First-principles data

hydroxylated m-HfO$_{2}$($\bar{1}$11) slab with 2.3 singly coordinated and 2.3 bridge-bonded OH groups per nm² of surface, O atom (bonded to C, and to Hf of the surface) of intact adsorbed COS, θ = 0.76 nm⁻²; r2SCAN ΔSCF on r2SCAN+rVV10 geometries (remark: its lab check passed, but had no case like this; at best metastable, as a reacted form is lower); binding energy E$_{b}$ of the oxygen 1s level with respect to the vacuum level of the surface without adsorbates (calibrated to one measured line) 537.00 eV; ΔBE(O 1s) vs. the substrate peak 1.80 eV; O 1s XPS shift due to initial-state effects, measured from the substrate's own peak 1.00 eV; screening component of the substrate-referenced oxygen 1s binding-energy shift 0.80 eV